compound, symmetry, case, method, remark, result
Au, Fm-3m, lithium replacing gold at the intrinsic stacking fault on the (111) plane, r2SCAN (VASP), -, "Bader charge of Li at the site nearest the fault plane 0.9 e; distance from Li on the site closest to the fault plane to its nearest Au neighbor 2.879 Å; off-site shift Δr(Li) at the site closest to the fault 0.00 Å; net atomic charge of Li from Bader analysis, far from the fault 0.9 e; shortest nearest-neighbour distance d(Li–Au) at a site remote from the fault 2.877 Å; off-site shift Δr(Li) at a site remote from the fault 0.00 Å"
interstitially incorporated Li in H-containing amorphous SiOCN (11% H), -, "charge 0, mean over cells", r2SCAN meta-GGA, the glass is a bond-switching model; charge or spin leaves the guest in some cells, "Bader charge of Li at the transition state of migration 0.91 e; M_tot at the migration TS 1 μ_B; d_min(Li–X), X = any atom, migration saddle point 1.94 Å; transition-state strain energy of the glass matrix for migration 3.93 eV"
one Li atom on free-standing graphene with a divacancy whose 4 rim atoms are replaced by O, -, where it lands, r2SCAN+rVV10, -, QTAIM charge of Li 0.91 e; minimum Li–O separation 1.89 Å
one Li atom on defect-free freestanding single-layer GaS, -, where it lands, r2SCAN+rVV10, -, QTAIM charge of Li 0.92 e; minimum Li–S separation 2.44 Å
titanium tantalum nitride (TiTaN2), I41/amd, "Li_Ta center, an ordered alloy", r2SCAN meta-GGA, -, q_Bader(Li) 0.89 e; local magnetic moment on Li 0.0 μ_B; relaxation volume -2.3 Å³; nearest Li–N separation 2.15 Å
nickel silicide (NiSi), Pnma, Li_Ni center, r2SCAN meta-GGA, -, q_Bader(Li) 0.82 e; local magnetic moment on Li 0.0 μ_B; relaxation volume 3.0 Å³; nearest Li–Si separation 2.33 Å; nearest Li–Ni separation 2.58 Å
BN, F-43m, "Li interstitial at the (111) intrinsic stacking fault, charge +1", r2SCAN meta-GGA, -, "Bader charge of Li at the lowest-energy site in the fault 0.83 e; distance between lithium and its closest atom at the energetically most favorable site in the fault 1.712 Å; net atomic charge of Li from Bader analysis, far from the fault 0.81 e; shortest interatomic distance to Li at a site far from the fault 1.617 Å"
"single Li atom on S-deficient freestanding monolayer 1T-ZrS2, with a closest pair of S atoms removed from the top and bottom surfaces", -, where it lands, r2SCAN+rVV10, -, QTAIM charge of Li 0.91 e; minimum Li–S separation 2.36 Å; minimum Li–Zr separation 3.31 Å